The 96 O atoms in low-density a-InGaZnO4 model with ρ = 5.53 g·cm⁻³ (quenched structure 2, no defects) was studied in LAK on r²SCAN geometries (remark: such values missed their lab check; a learned potential made the glass), where its mean size of the quadrupole coupling C_Q of ¹⁷O (over all) equals 3.47 MHz, its mean size of the quadrupole coupling C_Q of ¹⁷O (over the 49 bonded to 3 metals) equals 4.31 MHz and its mean size of the quadrupole coupling C_Q of ¹⁷O (over the 47 bonded to 4 metals) equals 2.60 MHz.
rupture of the Si–O bond of Si(OSiH3)2F-OSiH3 (a molecular model of SiO2) by H2PO4⁻-assisted water attack in aqueous medium (3 added explicit waters, c(etchant) = 1 mol/L, along the associative path) was studied in ωB97M-V/C-PCM//B3LYP-D4 (remark: this method missed its lab check; in ωB97M-V/SMD it lies below a neighboring minimum, so is no barrier from that side), where its Gibbs energy of the third transition state relative to the separated reactants (H transfer, 25 °C) equals 43.3 kJ/mol.
a vacant S site near the interface between a monolayer of MoS2 and its h-BN overlayer (distance 1.5 Å from interface 2 into the MoS2 monolayer, site bonded to 3 Mo atoms) was studied in HSE06+D3(BJ) (remark: one site in one model; includes a wider rearrangement of the stack; not converged with the cell's size; a broken-symmetry spin state; this method missed its lab check), where its transition level above valence band of monolayer MoS2 (0/-1) equals 1.49 eV, its transition level below conduction band of monolayer MoS2 (0/-1) equals 0.63 eV, its transition level above valence band of h-BN (0/-1) equals 1.89 eV and its transition level below conduction band of h-BN (0/-1) equals 3.64 eV.
Within DFT (r2SCAN), a self-supporting film (orientation (100), thickness 1.79 nm) of Al (aluminium) (space group Fm-3m) (9-atomic-layer film with current flowing along [001] at 300 K) (remark: not checked against measurements) is found to have a ballistic conductance per width (Fermi level shifted by -0.2 eV) of 30.9 G₀/nm, a ballistic conductance per width (Fermi level shifted by -0.1 eV) of 30.9 G₀/nm, a ballistic conductance per width (Fermi level shifted by +0.1 eV) of 33.1 G₀/nm and a ballistic conductance per width (Fermi level shifted by +0.2 eV) of 33.9 G₀/nm.